HfZrO₄ (space group Pc), Pt incorporated on the Hf sublattice, polar orthorhombic phase, Hf and Zr in alternate (001) planes, charge -3, spin 1/2, about C1 symmetry, nucleus: O with 2 Zr at 2.05 to 2.19 Å and 1 Hf at 2.15 Å, 2.64 Å from the atom with the most spin by r2SCAN on HSE06 geometries (remark: this charge is never the stable one; the sign means little, as η is near 1) → nuclear quadrupole coupling constant of ¹⁷O -1.30 MHz